DFT results

Calculations on LuTeCl [P4/nmm] (constrained to the CeTeCl lattice) with r²SCAN yield a lowest zone-centre optic mode frequency (negative when imaginary) of 17.68 cm^-1. Calculations on CdZn$_7$Se$_2$Te$_6$ [Pmm2] (-0.8% (010) biaxial strain) with PBEsol (remark: doubtful) yield a mean electronic dielectric constant ε$_∞$ of 8.821 and a long-wavelength refractive index n$_∞$ averaged over polarisation directions of 2.970. Calculations on LaAg$_2$Zn$_2$ [Fmmm] with r²SCAN yield an average DOS within approximately ±0.4 eV of the Fermi level of 0.674 states/eV per atom. With LDA, we obtain for BaSr$_2$Ca$_2$Mg [I$\bar{4}$m2] an average DOS within approximately ±0.4 eV of the Fermi level of 1.359 states/eV per atom. Calculations on VGaRu$_2$ [P4/mmm] with LDA yield a volume per atom of 12.9 Å³ per atom. With mTASK, we obtain for Ba$_3$In$_2$O$_5$Se [P4/mmm] a m$_e$* of 0.24 m₀. With PET-OMat-S (machine-learned potential), we obtain for PbSi3Ge4 [Pm] a volume per atom of 24.4 Å³ per atom. Calculations on MgZrAuPd [F$\bar{4}$3m] with HSE06 yield a lowest zone-centre optic mode frequency (negative when imaginary) of 57.76 cm^-1.